Q: What does r2SCAN+rVV10 give for Ag₃Ru₂As₅ (P-1)?
A: The V/N is 17 Å3/atom.